Simulation summary

We ran LAK on r2SCAN geometries on an O atom (bonded to 1 In and 2 Zn at 1.88 to 2.01 Å) in reduced-density amorphous InGaZnO4 (ρ = 4.75 g cm⁻³) (undefected host, quenched structure no. 2) (remark: such values missed their lab check; a learned potential made the glass) and found that its ¹⁷O quadrupole coupling constant (C_Q) is 4.60 MHz.
When one CO molecule in normal-density amorphous SiO2 generated by bond switching (bottleneck geometry for a single cell: centre to nearest atom of the empty glass 2.18 Å, ring composition 7 Si and 7 O, shortest guest–glass separation C···O 2.46 Å) is calculated with transition-state theory on r2SCAN+rVV10 (remark: not checked against measurements; the glass is a bond-switching model; uncertain by an order of magnitude or more; a real film may be far more permeable), the log10 permeability coefficient (mol m⁻¹ s⁻¹ Pa⁻¹) for that cell at 25 °C, dilute gas is -32.1, the log10 permeability coefficient (mol m⁻¹ s⁻¹ Pa⁻¹) for that cell at 200 °C, dilute gas is -26.0, the log10 permeability coefficient (mol m⁻¹ s⁻¹ Pa⁻¹) for that cell at 400 °C, dilute gas is -22.8 and the log10 permeability coefficient (mol m⁻¹ s⁻¹ Pa⁻¹) for that cell at 900 °C, dilute gas is -19.5.